Simulation summary

crystal & case & method & remark & mean initial-state Ta 4f binding energy shift relative to the electrode-interior average [eV] & lowest Ta 4f binding energy shift in the initial-state approximation, relative to the average binding energy in the electrode interior [eV] & maximum initial-state contribution to the Ta 4f binding-energy shift, measured from the mean line inside the electrode [eV] \\
\hline
Al$_2$O$_3$ (amorphous) contacted on both sides by TaN(001) & model's 3 Ta atoms bonded to six N and two Ta in the electrode in a stack & PBEsol on r²SCAN geometries & atoms' shifts narrowly missed their lab check; one small model of the interface; the stack has a lower, rebuilt form & -0.39 & -0.53 & -0.30 \\